Compound & System & Theory & Remark & Result \\
\hline
initially clean Al(100) after adsorption of 9.4 S atoms per nm² & reaction H2S(g) → S(surface) + H2(g), 1.27 nm² cell & RPBE//r2SCAN+rVV10 & r2SCAN+rVV10 missed its lab check; a rebuilt layer, which a real surface needn't reach & mean energy of reaction for building up this coverage from zero -1.29 eV \\
initially clean Ag(111) after adsorption of 6.9 Br atoms per nm² & reaction HBr(g) → Br(surface) + 1/2 H2(g), 0.86 nm² cell & RPBE//r2SCAN+rVV10 & r2SCAN+rVV10 missed its lab check; a rebuilt layer, which a real surface needn't reach & mean energy of reaction for building up this coverage from zero -0.42 eV \\
hydroxylated (001)-oriented monoclinic ZrO$_{2}$ with 7.5 bridging OH nm⁻², plus 7.5 adsorbed HF nm⁻² & reaction HF(g) → HF(surface, split or whole), 1.07 nm² cell & RPBE//r2SCAN+rVV10 & not checked against measurements; a rebuilt layer, which a real surface needn't reach & mean energy of reaction for building up this coverage from zero -0.72 eV; avg. reaction energy, initial coverage 5.6 nm⁻², final coverage as stated -0.62 eV \\
initially bare 4H-SiC(11-20), after adsorbing 7.5 Cl per nm² & reaction Cl(g) → Cl(surface), 1.07 nm² cell & rev-vdW-DF2//r2SCAN+rVV10 & r2SCAN+rVV10 missed its lab check on metals & mean energy of reaction for building up this coverage from zero -3.49 eV \\
rearranged bare C54-TiSi$_{2}$(001) carrying 5.1 adsorbed O per nm² & reaction H2O(g) → O(surface) + H2(g), 1.57 nm² cell & rev-vdW-DF2//r2SCAN+rVV10 & not checked against measurements; a rebuilt layer, which a real surface needn't reach & mean energy of reaction for building up this coverage from zero -1.63 eV \\
Si(111), with one OH on each top Si atom, after replacing 0.9 OH per nm² by F & reaction OH(surface) + 1/2 F2(g) → F(surface) + 1/2 O2(g) + 1/2 H2(g), 1.15 nm² cell & RPBE//r2SCAN+rVV10 & r2SCAN+rVV10 missed its lab check on metals & mean energy of reaction for building up this coverage from zero -0.71 eV \\
Cl/ZrN(100) with 19.1 Cl atoms nm⁻² adsorbed on the originally clean surface & reaction Cl(g) → Cl(surface), 0.84 nm² cell & r2SCAN+rVV10 & not checked against measurements; a rebuilt layer, which a real surface needn't reach; its electronic state is in doubt; the slab may be too thin & mean energy of reaction for building up this coverage from zero -3.81 eV \\
Br/InP(110) with 10.9 Br atoms nm⁻² adsorbed on the originally clean surface & reaction 1/2 Br2(g) → Br(surface), 1.47 nm² cell & RPBE//r2SCAN+rVV10 & r2SCAN+rVV10 missed its lab check on metals; a rebuilt layer, which a real surface needn't reach & mean energy of reaction for building up this coverage from zero -0.99 eV; avg. reaction energy, initial coverage 8.2 nm⁻², final coverage as stated -0.87 eV \\
initially clean Pd(111) after adsorption of 22.9 O atoms per nm² & reaction H2O(g) → O(surface) + H2(g), 0.79 nm² cell & RPBE//r2SCAN+rVV10 & r2SCAN+rVV10 missed its lab check; a rebuilt layer, which a real surface needn't reach; its electronic state is in doubt; r2SCAN+rVV10's magnetism here may be an artefact & mean energy of reaction for building up this coverage from zero 2.05 eV \\
Ge(100)-(2×1), with one H on each dimer atom, after replacing 4.7 H per nm² by F & reaction H(surface) + HF(g) → F(surface) + H2(g), 1.28 nm² cell & rev-vdW-DF2//r2SCAN+rVV10 & r2SCAN+rVV10 missed its lab check on metals & mean energy of reaction for building up this coverage from zero -0.32 eV; avg. reaction energy, initial coverage 3.1 nm⁻², final coverage as stated -0.22 eV \\
initially bare hexagonal La2O3(0001), after adsorbing 0.8 HCl per nm² & reaction HCl(g) → HCl(surface, split or whole), 1.20 nm² cell & r2SCAN+rVV10 & not checked against measurements & mean energy of reaction for building up this coverage from zero -1.98 eV \\
initially bare Mo(211), after adsorbing 16.5 Br per nm² & reaction 1/2 Br2(g) → Br(surface), 0.97 nm² cell & rev-vdW-DF2//r2SCAN+rVV10 & r2SCAN+rVV10 missed its lab check; a rebuilt layer, which a real surface needn't reach; r2SCAN+rVV10's magnetism here may be an artefact & mean energy of reaction for building up this coverage from zero -1.50 eV; avg. reaction energy, initial coverage 12.4 nm⁻², final coverage as stated -0.35 eV \\
siloxane-bridged (0001) surface of α-quartz SiO$_{2}$, initially bare, after substitution of 2 Cl for each of 2.8 O atoms per nm² & reaction O(surface) + Cl2(g) → 2 Cl(surface) + 1/2 O2(g), 1.44 nm² cell & RPBE//r2SCAN+rVV10 & not checked against measurements; a rebuilt layer, which a real surface needn't reach & mean energy of reaction for building up this coverage from zero 0.22 eV \\
initially clean Ru(10$\bar{1}$0) after adsorption of 13.1 I atoms per nm² & reaction 1/2 I2(g) → I(surface), 0.92 nm² cell & RPBE//r2SCAN+rVV10 & r2SCAN+rVV10 missed its lab check; a rebuilt layer, which a real surface needn't reach; its electronic state is in doubt; r2SCAN+rVV10's magnetism here may be an artefact & mean energy of reaction for building up this coverage from zero -0.60 eV; avg. reaction energy, initial coverage 8.7 nm⁻², final coverage as stated 0.63 eV \\
fluorinated rutile GeO2(110), with 5.6 terminal F and 5.6 bridging F per nm², after adsorbing 7.5 HF per nm² & reaction HF(g) → HF(surface, split or whole), 1.07 nm² cell & rev-vdW-DF2//r2SCAN+rVV10 & not checked against measurements; a rebuilt layer, which a real surface needn't reach; sensitive to the slab's thickness & mean energy of reaction for building up this coverage from zero -0.61 eV; avg. reaction energy, initial coverage 5.6 nm⁻², final coverage as stated -0.78 eV \\
β-Si$_{3}$N$_{4}$(10$\bar{1}$0) with 4.5 NH$_{2}$ and 4.5 NH per nm², after replacing 4.5 NH$_{2}$ per nm² by F & reaction NH2(surface) + HF(g) → F(surface) + NH3(g), 1.32 nm² cell & rev-vdW-DF2//r2SCAN+rVV10 & not checked against measurements & mean energy of reaction for building up this coverage from zero -0.95 eV; avg. reaction energy, initial coverage 3.0 nm⁻², final coverage as stated -0.84 eV \\
initially bare Cu$_{2}$O(111), after replacing 0.8 O per nm² by 2 Cl each & reaction O(surface) + 2 HCl(g) → 2 Cl(surface) + H2O(g), 1.24 nm² cell & RPBE//r2SCAN+rVV10 & not checked against measurements; a rebuilt layer, which a real surface needn't reach; its electronic state is in doubt & mean energy of reaction for building up this coverage from zero -2.87 eV \\
initially bare Nb(110), after adsorbing 9.8 Br per nm² & reaction HBr(g) → Br(surface) + 1/2 H2(g), 0.92 nm² cell & RPBE//r2SCAN+rVV10 & r2SCAN+rVV10 missed its lab check & mean energy of reaction for building up this coverage from zero -1.47 eV \\
reconstructed hydroxylated tetragonal SrTiO$_{3}$(001), SrO-terminated, with OH bridging two Sr and lattice OH, after replacing 3.3 OH per nm² by Cl & reaction OH(surface) + 1/2 Cl2(g) → Cl(surface) + 1/2 O2(g) + 1/2 H2(g), 1.21 nm² cell & RPBE//r2SCAN+rVV10 & not checked against measurements & mean energy of reaction for building up this coverage from zero 0.55 eV \\
clean rutile SnO$_{2}$(110) surface after O → 2 F exchange at 4.7 O sites per nm² & reaction O(surface) + 2 HF(g) → 2 F(surface) + H2O(g), 1.29 nm² cell & (RPA+rSE)@PBEsol//r2SCAN+rVV10 & not checked against measurements; sensitive to the slab's thickness & mean energy of reaction for building up this coverage from zero -1.65 eV \\
amorphous Al$_{2}$O$_{3}$ with 0.9 HBr nm⁻² adsorbed on the clean surface & reaction HBr(g) → HBr(surface, split or whole), 1.11 nm² cell & rev-vdW-DF2//r2SCAN+rVV10 & not checked against measurements; a rebuilt layer, which a real surface needn't reach; one patch of a glass that a learned potential made & mean energy of reaction for building up this coverage from zero -2.41 eV \\
aminated (001) surface of monoclinic HfO$_{2}$, bearing bridging NH$_{2}$ and OH at 3.8 and 3.8 nm⁻², respectively, after adsorbing 5.7 HF per nm² & reaction HF(g) → HF(surface, split or whole), 1.05 nm² cell & rev-vdW-DF2//r2SCAN+rVV10 & not checked against measurements; a rebuilt layer, which a real surface needn't reach; the starting surface has a lower form & mean energy of reaction for building up this coverage from zero -1.73 eV; avg. reaction energy, initial coverage 3.8 nm⁻², final coverage as stated -0.95 eV \\
O/RuAl(110) with 12.0 O atoms nm⁻² adsorbed on the originally clean surface & reaction 1/2 O2(g) → O(surface), 1.00 nm² cell & RPBE//r2SCAN+rVV10 & r2SCAN+rVV10 missed its lab check; a rebuilt layer, which a real surface needn't reach; r2SCAN+rVV10's magnetism here may be an artefact & avg. reaction energy, initial coverage 8.0 nm⁻², final coverage as stated -3.06 eV \\